compound; case; functional; remark; result
two-step Ru(C6H6)(1,3-CHD) → NH3 dosing sequence for thermal atomic layer deposition of Ru on the (10-11) face of Ru; doses: 10 Pa for 2 s then 100 Pa for 10 s, with 5 s purges, chd: 1,3-cyclohexadiene; a mean-field microkinetic model on optB88-vdW//rev-vdW-DF2 (worse than guessing on published processes); "this model missed its lab check; the model has no sink for the precursor's carbon, so any that stays limits growth"; lowest temperature of the ALD window (scanned from 50 to 400 °C) 400 °C
amorphous In-Ga-Zn oxide (In:Ga:Zn = 3:1:2); "O atom (bonded to 3 In and 1 Zn; 2.76 Å from the defect) at an O vacancy holding one H (charge -1; as H on metal; the missing O was bonded to 1 In, 1 Ga and 2 Zn; nearest metals Ga at 2.0 Å, Zn at 2.1 Å, Zn at 2.1 Å, In at 2.5 Å and Ga at 3.3 Å)"; r2SCAN; "such values missed their lab check; a learned potential made the glass; it may ionize in a larger cell; metals trap two of the electrons, and in HSE06 such forms are almost never as stable as charge +1"; "quadrupole coupling C_Q of ¹⁷O -2.33 MHz; field-gradient asymmetry η 0.67"